Calculations on CsCl-type CoFe with GGA-PBEsol (remark: doubtful) yield a density of states within about 0.4 eV of the Fermi energy of 0.696 states/eV per atom and a DOS spin polarization near E_F of -53.70 %.
With PBE+D3(BJ), we obtain for a neutral S vacancy in Hf2SSe2Te in P3m1 (24-atom cell) (remark: doubtful) a density of states within about 0.4 eV of the Fermi energy of 0.386 states/eV per atom.
Calculations on CsKNO8I in No. 119 with GGA-PBEsol (remark: doubtful: the average over energy may be far from the value at the Fermi level itself, and can even change the other way) yield a density of states within about 0.4 eV of the Fermi energy of 0.639 states/eV per atom.
With r²SCAN, we obtain for a Bi dopant on a Sn site in SnSi2Ge3 in No. 156 (1/4 substitution) a density of states within about 0.4 eV of the Fermi energy of 0.151 states/eV per atom.
Calculations on Al substituting for Si in orthorhombic PtSi in Pnma (6.25% Al) with GGA-PBEsol yield a density of states within about 0.4 eV of the Fermi energy of 0.228 states/eV per atom.
Calculations on Pd2Pt4Ge3 in No. 38 with GGA-PBEsol yield a density of states within about 0.4 eV of the Fermi energy of 0.227 states/eV per atom.
With PBE+D3(BJ), we obtain for a Pb dopant on a Ge site in Si4Ge3C in No. 215 (1/12 substitution) a density of states within about 0.4 eV of the Fermi energy of 0.136 states/eV per atom.
With PBE+D3(BJ), we obtain for Br substituting for Se (next to 3 Ta) in TaMoSe4 in P-6m2 (1 in 16) a density of states within about 0.4 eV of the Fermi energy of 0.251 states/eV per atom.
With GGA-PBEsol, we obtain for In2Ga3Sb5 in No. 8 (remark: doubtful: it relaxed to a cell whose proportions differ from the given one's by over 8%) a density of states within about 0.4 eV of the Fermi energy of 0.056 states/eV per atom.
With GGA-PBEsol, we obtain for a neutral Ir-on-Pa antisite in PaIr3 in P4/mmm (under +2.4% of biaxial strain in the (001) plane, 32-atom cell) a density of states within about 0.4 eV of the Fermi energy of 0.758 states/eV per atom.
Calculations on a P dopant on a Se site (next to 3 W) in NbWSe4 in No. 187 (P doping level: 25%) with optB88-vdW (remark: doubtful) yield a density of states within about 0.4 eV of the Fermi energy of 0.668 states/eV per atom.
Calculations on an I dopant on a S site in ZrPtSSe3 in No. 156 (1/4 substitution) with rev-vdW-DF2 (remark: doubtful) yield a density of states within about 0.4 eV of the Fermi energy of 0.244 states/eV per atom.